{"formula": "C11H8HgI3N3O", "sg": "No. 12", "xc": "r2SCAN+rVV10", "occupation n_5d per Hg atom": 9.9, "centroid of the occupied Hg 5d PDOS (E_VBM = 0) [eV]": -6.49, "occupation n_2p per C atom": 2.6, "centroid of the occupied C 2p PDOS (E_VBM = 0) [eV]": -5.17, "occupation n_2p per O atom": 4.6, "centroid of the occupied O 2p PDOS (E_VBM = 0) [eV]": -3.16}
{"formula": "LaHfRh2", "sg": "No. 63", "xc": "r2SCAN", "occupation n_4d per Rh atom": 8.3, "centroid of the occupied Rh 4d PDOS (EF = 0) [eV]": -2.71}